Calculated properties

compound & case & method & remark & net GPC (Ru, 200 °C) [atoms/nm²] & net GPC (Ru, 300 °C) [atoms/nm²] & net GPC (Ru, 400 °C) [atoms/nm²] \\
\hline
thermal ALD of ruthenium on Ru(0001) with RuH₂(PF₃)₄ as the precursor, followed by O₃ and then H₂ & doses: 10 Pa for 2 s then 100 Pa for 10 s then 100 Pa for 10 s, with 5 s purges & a mean-field microkinetic model on rev-vdW-DF2 (worse than guessing on published processes) & this model missed its lab check; unlimited, CVD-like growth from an endless supply of gas & 0.38 & 0.57 & 0.81 \\